Simulation summary

* Si(100)-(2×1) slab fully Cl-capped at the dimers, one Cl per dimer atom, etch step (*Si)2SiCl2 + H(g) → (*Si)SiHCl2 + *Si• (H• breaking the Si-Si back bond; once the site has reacted with 1 Cl2), 1.18 nm² cell: HSE06-D3(BJ)//r²SCAN+rVV10 (remark: not checked against measurements; includes the strain of a crowded layer) E_ads of the reactant prior to reaction (more negative = stronger binding) -0.02 eV, energy of reaction, separated reactants to product -2.27 eV
* clean Si0.5Ge0.5(001)-(2×1) strained to Si (−2.0%), reaction AsH3(g) → AsH2* + H* (dissociative adsorption) at the two atoms of one dimer (bare Si and bare Si), 2.36 nm² cell: HSE06-D3(BJ)//r²SCAN+rVV10 (remark: not checked against measurements; one random arrangement of the alloy) adsorption energy before reaction, E(adsorbed) − E(separated) -1.27 eV, product energy referenced to the separated reactants -2.50 eV
* β-Si3N4(0001) with surface densities of 6.0 NH2/nm² and 6.0 NH/nm², etch step (*N)2(*NH)SiF + H2(g) → (*N)2SiHF···*NH2 (H2 adding across the Si-N back bond (to *NH)), 1.50 nm² cell: rev-vdW-DF2//r²SCAN+rVV10 (remark: not checked against measurements) E_ads of the reactant prior to reaction (more negative = stronger binding) -0.03 eV, energy of reaction, separated reactants to product 1.70 eV
* α-cristobalite SiO2(101) with 4.9 single silanols per nm², reaction Al-O-H* + HfCl4 → Al-O-HfCl3* + HCl (next cycle's ligand exchange; following O-H* + AlMe3 → O-AlMe2* + CH4 and then O-AlMe2* + H2O → O-AlMe(OH)* + CH4 and then O-AlMe(OH)* + H2O → O-Al(OH)2* + CH4; the grafted Al is bonded to one O and one OH of the surface), 1.63 nm² cell: r²SCAN+rVV10 (remark: not checked against measurements) adsorption energy before reaction, E(adsorbed) − E(separated) -1.80 eV, energy of reaction between isolated reactants and isolated products -0.41 eV, overall reaction energy at the best site found, separated reactants to separated products -0.65 eV, E(adsorbed products) − E(separated reactants), before desorption -0.71 eV, desorption energy E_des (gaseous product) 0.30 eV
* chlorine-terminated m-HfO2(-111) with a Cl surface density of 9.2 nm⁻², ligand transfer Cl* + Zn(C2H5)2 → C2H5* + ZnCl(C2H5), which hands C2H5 to a top Hf atom (originally bonded to 4 O and 3 Cl), 1.31 nm² cell: r²SCAN+rVV10 (remark: not checked against measurements; includes the strain of a crowded layer) E_ads of the reactant prior to reaction (more negative = stronger binding) -0.55 eV
* bilayer-stepped 4H-SiC(000-1), otherwise H-saturated, reaction C2H4(g) → C2H4* (addition to dangling bonds; one C atom bonds to each site) at an atom of a step's edge and a top atom bonded to it (bare Si and bare C), 2.62 nm² cell: r²SCAN+rVV10 (remark: not checked against measurements) adsorption energy before reaction, E(adsorbed) − E(separated) -0.36 eV, product energy referenced to the separated reactants -2.43 eV
* hydrogen-terminated Ge(111) surface, reaction Si3H8(g) + H* → SiH3* + Si2H6(g) (exchange with a surface group; the two bonds swap partners) at a surface Ge atom, 1.25 nm² cell: r²SCAN+rVV10 (remark: not checked against measurements) adsorption energy before reaction, E(adsorbed) − E(separated) -0.29 eV, energy of reaction between isolated reactants and isolated products -0.34 eV, E(adsorbed products) − E(separated reactants), before desorption -0.57 eV, desorption energy E_des (gaseous product) 0.22 eV